First-principles data

adsorbate reaction HF* + O* ⟶ OH* + F* on the (110) surface of molybdenum by harmonic transition-state theory on r2SCAN+rVV10//rev-vdW-DF2 (remark: the same calculation in rev-vdW-DF2 missed its lab check on barriers) => log10 of the forward rate constant in s⁻¹ (200 °C, per site at unit coverages) 12.6, log10 of the forward rate constant in s⁻¹ (300 °C, per site at unit coverages) 12.4, log10 of the forward rate constant in s⁻¹ (400 °C, per site at unit coverages) 12.3, log10 of the backward rate constant in s⁻¹ (300 °C, per site at unit coverages) 7.9
*COOH → *CO$_{2}$ + *H over Ru(10$\bar{1}$1) by harmonic transition-state theory on r2SCAN+rVV10//rev-vdW-DF2 (remark: the same calculation in rev-vdW-DF2 missed its lab check on barriers) => log10 of the forward rate constant in s⁻¹ (200 °C) 5.8, log10 of the forward rate constant in s⁻¹ (300 °C) 7.2, log10 of the forward rate constant in s⁻¹ (400 °C) 8.1, log10 of the backward rate constant in s⁻¹ (300 °C, per site at unit coverages) 2.2
step SiCH₃* + H* → CH₄* + Si* on the (111) facet of Ir by harmonic transition-state theory on RPBE//rev-vdW-DF2 => log10 of the forward rate constant in s⁻¹ (200 °C, per site at unit coverages) -10.0, log10 of the forward rate constant in s⁻¹ (300 °C, per site at unit coverages) -6.0, log10 of the forward rate constant in s⁻¹ (400 °C, per site at unit coverages) -3.2, log10 of the backward rate constant in s⁻¹ (300 °C, per site at unit coverages) -0.8
*CH$_{3}$NHCHCH$_{2}$ → *CH$_{3}$NHCCH$_{2}$ + *H over Rh(111) by harmonic transition-state theory on RPBE//rev-vdW-DF2 => log10 of the forward rate constant in s⁻¹ (200 °C) 6.6, log10 of the forward rate constant in s⁻¹ (300 °C) 7.7, log10 of the forward rate constant in s⁻¹ (400 °C) 8.5, log10 of the backward rate constant in s⁻¹ (300 °C, per site at unit coverages) 7.7, log10 of the reaction probability per collision from the gas (300 °C) -5.0